RPBE//rev-vdW-DF2 predicts that CH₃CHCH adsorbed on the Ru(101̄1) surface (remark: the same calculation in rev-vdW-DF2 missed its lab check) has a ΔE_form (ref. CH₄(g) and H₂(g)) of 2.62 eV. DD-PBE0 gives an interstitial N2 molecule in amorphous In-Ga oxide (In:Ga = 3:1) (at a site beside a void where it rests at charge 0 as an N2 molecule, with N bonded to no metal, and N bonded to no metal, Fermi level at the conduction band minimum, against N2 gas) (remark: a learned potential made the glass; not checked against measurements; without dispersion; one site in one model) an E_form, charge state 0 of 1.90 eV. rev-vdW-DF2 predicts that Ti(C₂H₄)Br₃ on the Al-terminated (110) surface of Al₃Ti (remark: this method missed its lab check) has a formation energy taking Ti(s), HBr(g), CH₄(g) and H₂(g) as the reference states of -4.01 eV. rev-vdW-DF2 predicts that atomic O adsorbed on Al/Ni-terminated NiAl(110) precovered with 4.3 CO per nm² (0.94 nm² cell) (remark: this method missed its lab check on clean surfaces) has a ΔE_form (ref. H₂O(g) and H₂(g)) of -1.16 eV and a ΔΔE_ads vs. clean surface (positive = weaker binding) of -0.36 eV.